Simulation summary

optB88-vdW predicts that indium-site lead (site 2 of 4) in RhIn5 (space group Pmma, No. 51) (site fraction 1/20) has a N(E) within ~0.4 eV of E_F of 0.380 states/eV per atom.
PBEsol predicts that indium-site tin (site 3 of 4) in PtIn5 (space group C2/m, No. 12) (site fraction 1/20) has a N(E) within ~0.4 eV of E_F of 0.288 states/eV per atom.
PBEsol gives Ni3AgCu2Sn2 (space group P-4m2, No. 115) a N(E) within ~0.4 eV of E_F of 0.515 states/eV per atom.
HSE12s gives aluminum-site gallium (next to 6 Al and 6 Ti) in Ti2Al3 (space group P4/m, No. 83) (site fraction 1/24) a N(E) within ~0.4 eV of E_F of 0.428 states/eV per atom.
r2SCAN predicts that vanadium-site manganese in NbVW2 (space group F-43m, No. 216) (site fraction 1/8) has a N(E) within ~0.4 eV of E_F of 0.766 states/eV per atom.
LDA predicts that arsenic-site selenium (next to 1 Al and 3 Ga) in Ga3AlN2As2 (space group P3m1, No. 156) (site fraction 1/8) has a N(E) within ~0.4 eV of E_F of 0.120 states/eV per atom.
PBEsol gives rhodium-site antimony in CsCl-type RhIn (site fraction 1/16) a N(E) within ~0.4 eV of E_F of 0.513 states/eV per atom.
r2SCAN+SOC predicts that Ta9Pd25Si2 (space group C2, No. 5) (well-separated dopants) has a N(E) within ~0.4 eV of E_F of 0.484 states/eV per atom.
PBEsol gives CoPt9Ni2 (space group P4/mmm) a N(E) within ~0.4 eV of E_F of 1.392 states/eV per atom, a spin polarization ratio near the Fermi energy of -30.60 % and a max. atomic spin moment m_s of 1.999 μ_B.
PBEsol gives a neutral vacancy on the palladium sublattice (next to 3 Lu and 6 Sn) in LuPdSn (space group P31m, No. 157) (27-atom simulation cell) a N(E) within ~0.4 eV of E_F of 0.405 states/eV per atom.
r2SCAN predicts that ruthenium-site nickel in La4RuZn2 (space group C2/m, No. 12) (site fraction 1/4) has a N(E) within ~0.4 eV of E_F of 0.869 states/eV per atom.
optB86b-vdW gives Pt2Si (space group P31m, No. 157) a N(E) within ~0.4 eV of E_F of 0.218 states/eV per atom.
BEEF-vdW predicts that TiRh2Pd (space group P4/mmm, No. 123) has a N(E) within ~0.4 eV of E_F of 0.875 states/eV per atom.
HSE06 gives K3TiTa2O9 (space group P-3m1, No. 164) a N(E) within ~0.4 eV of E_F of 0.326 states/eV per atom.
r2SCAN gives neutral hafnium on the yttrium site (site 2 of 2) in Y2HfZrN4 (space group P2/m, No. 10) (32-atom simulation cell) a N(E) within ~0.4 eV of E_F of 0.243 states/eV per atom.
PBEsol predicts that SbAgSe2 (space group R-3m, No. 166) has a N(E) within ~0.4 eV of E_F of 0.181 states/eV per atom.
MS1 gives germanium-site arsenic (4-fold site) in Ca2Pd4SnGe3 (space group P-4m2, No. 115) (site fraction 1/12) a N(E) within ~0.4 eV of E_F of 0.472 states/eV per atom.
HSE06 predicts that germanium-site arsenic in TiVGe (space group P4/nmm, No. 129) (site fraction 1/8) has a N(E) within ~0.4 eV of E_F of 0.380 states/eV per atom.
HSE06 gives Ti3AuN2 (space group P6_3/mmc, No. 194) a N(E) within ~0.4 eV of E_F of 0.417 states/eV per atom.
GAM predicts that vanadium-site hafnium in Mg2VO4 (space group Fd-3m, No. 227) (site fraction 1/4) has a N(E) within ~0.4 eV of E_F of 0.283 states/eV per atom, a spin polarization ratio near the Fermi energy of 99.95 %, a net spin magnetisation per cell of 2.999 μ_B and a max. atomic spin moment m_s of 1.160 μ_B.
r2SCAN+SOC gives Ta4PdIr11 (space group Ama2) (far pair) a N(E) within ~0.4 eV of E_F of 0.378 states/eV per atom.
r2SCAN predicts that Ge substituting for Si in Au4Si (space group C2221) (1 in 6) has a N(E) within ~0.4 eV of E_F of 0.142 states/eV per atom.
HSE12s gives Pd3Te4 (space group Fd-3m) a N(E) within ~0.4 eV of E_F of 0.449 states/eV per atom.
LDA gives titanium-site lithium in L12 TiPd3 (site fraction 1/8) (remark: doubtful: the average over energy may be far from the value at the Fermi level itself, and can even change the other way) a N(E) within ~0.4 eV of E_F of 0.446 states/eV per atom.
r2SCAN+SOC gives neutral indium on the palladium site (site 3 of 3) in Ba2Pd4InSn3 (space group P-4m2, No. 115) (30-atom simulation cell) a N(E) within ~0.4 eV of E_F of 0.526 states/eV per atom.
MS-B86bl gives La2YGaN (space group P4/mmm, No. 123) a N(E) within ~0.4 eV of E_F of 0.496 states/eV per atom.
vdW-DF3-opt2 predicts that neutral oxygen at an interstitial site in ScZrSi (space group P4/nmm, No. 129) (24-atom simulation cell) has a N(E) within ~0.4 eV of E_F of 0.732 states/eV per atom.
HSE06 predicts that potassium-site rubidium in K2NaZnF6 (space group I4/m, No. 87) (site fraction 1/6) (remark: doubtful: the cell isn't fully relaxed) has a N(E) within ~0.4 eV of E_F of 0.485 states/eV per atom.
r2SCAN predicts that AgCo4MnTe2Se6 (space group R3m, No. 160) has a N(E) within ~0.4 eV of E_F of 0.322 states/eV per atom, a spin polarization ratio near the Fermi energy of 24.17 %, a max. atomic spin moment m_s of 4.084 μ_B and a ΔE_mix vs. F-43m AgCo4MnSe8 and F-43m AgCo4MnTe8 of 13.44 meV per atom.
LDA gives ordered Si0.5Ge0.25Sn0.25 (space group Imm2, No. 44) a N(E) within ~0.4 eV of E_F of 0.085 states/eV per atom.
HSE06 gives Fe11Ni2Co2Pt (space group Pmmm, No. 47) (well-separated dopants) a N(E) within ~0.4 eV of E_F of 0.238 states/eV per atom, a spin polarization ratio near the Fermi energy of -0.06 %, a net spin magnetisation per cell of 39.75 μ_B and a max. atomic spin moment m_s of 3.278 μ_B.
HSE06 gives Ta5CN4 (space group P-6m2, No. 187) a N(E) within ~0.4 eV of E_F of 0.229 states/eV per atom.